Calculated properties

formula; space group; case; functional; remark; result
HfLi2Au2Hg; Cm, No. 8; -; MACE-MPA-0 (machine-learned potential); doubtful: it relaxed to a cell whose proportions differ from the given one's by over 8%; ΔH_f -0.3 eV per atom
Sc4Ir2Si; R-3m, No. 166; -; r2SCAN; -; DOS within ~0.2 eV of E_F 0.460 states/eV per atom
La2Au4GaSi3; P-4m2, No. 115; Pb_Si (4-fold site), 1/12 substitution; rVV10; -; DOS within ~0.4 eV of E_F 0.377 states/eV per atom
Hf5Si3; P6_3/mcm, No. 193; -; HSE12s; -; DOS within ~0.4 eV of E_F 0.372 states/eV per atom
AlTaSe4; P2/m; -; rev-vdW-DF2; -; DOS within ~0.4 eV of E_F 0.234 states/eV per atom
PdAuIn2; P4/mmm, No. 123; -; BEEF-vdW; -; "DOS within ~0.2 eV of E_F 0.261 states/eV per atom; ⟨v_F⟩ 9.705 10⁵ m/s"
BaSrCaRuO6; F-43m; -; HSE06; not the ground state; cell volume per atom 14 Å³ per atom
cubic perovskite BaMoO3; Pm-3m, No. 221; Se_Mo, 25% Se-doped; PBEsol+DMFT; -; "largest local d moment surviving at long times in the paramagnet 0.914 μ_B; largest unscreened (instantaneous) d-shell local moment 1.897 μ_B"
BaMgAsF; P4/nmm, No. 129; Ge_As, 1/8 substitution; HSE06; -; "calculated largest spacing between adjacent energy levels near the Fermi level 1.271 eV; calculated electronic gap between occupied and empty levels 0.000 eV"
NbMoSi2C4; P3m1, No. 156; Ta_Mo, 1/4 substitution; r2SCAN; -; "unit cell dimension a 3.176 Å; c-axis length 11.03 Å; average distance from the dopant site to its 4 nearest neighbors 2.130 Å; ΔV/V (per-atom volumes) 0.532 %"
RhPd5; Cmmm; (010) surface, 5.8 Å film; rMS-RPBEl; -; work function 4.8 eV
Au5Sn4(110) surface; I4/m, No. 87; d_slab = 14.4 Å; HSE06; -; calculated E_gap 0.0 eV
NbPb2; Fddd; -; SG4; -; DOS within ~0.4 eV of E_F 0.561 states/eV per atom
Y3PdAl3Si2; -; (10-10)-oriented film, ~12 Å thick, indexed on the ordered crystal's axes, outermost Y replaced by Gd; r2SCAN; -; magnetic moment per atom 0.8 μ_B/atom
AcMoGeO6; P312, No. 149; neutral Ge_i, 27-site supercell; TM; doubtful; "DOS within ~0.4 eV of E_F 0.170 states/eV per atom; electron spin polarization in an energy window around E_F 37.91 %; net spin magnetic moment per cell 2.889 μ_B; maximum site-projected spin moment 1.481 μ_B"
Na4NpO5; I4/m, No. 87; -; r2SCAN; -; maximum site-projected spin moment 1.257 μ_B
MgS; P42/mnm; (001) surface, 10.2 Å film; vdW-DF-cx; -; CBM depth below vacuum 3.0 eV
OsBr4; Cmmm, No. 65; Sb_Os, 1/6 substitution; rev-vdW-DF2; -; substitution energy E_sub -1.8 eV
Sr2Ni4Ga3Sn; C222; Tl substituting for Ga (4-fold site), 1 in 9; LDA; -; DOS within ~0.4 eV of E_F 0.580 states/eV per atom
La8Ir3RhAu3; R-3m, No. 166; neutral Vac_Ir, 30-atom cell, μ_i = μ_i(pure element); PBEsol; -; formation enthalpy 1.4 eV
MgZn6Se5Te2; R3m, No. 160; Au_Zn (site 2 of 6), 1/18 substitution; r2SCAN; doubtful: the moment doesn't fit the electron count, so bands are partly filled on this k-mesh; "net spin magnetic moment per cell 0.556 μ_B; maximum site-projected spin moment 0.078 μ_B"
Cr3Si-type Mo3Si; -; Ag_Mo, 1/24 substitution; PBEsol; doubtful: the average over energy may be far from the value at the Fermi level itself, and can even change the other way; DOS within ~0.4 eV of E_F 0.520 states/eV per atom
ZnGaSnSb3(100) surface; Imm2, No. 44; d_slab = 8.8 Å; PBEsol; -; work function 4.6 eV
Ba7LaBi2Se4; Pm, No. 6; dopants on nearby sites; WC; doubtful: it includes the strain energy of another functional's geometry; E(pair) − E(isolated defects) -0.228 eV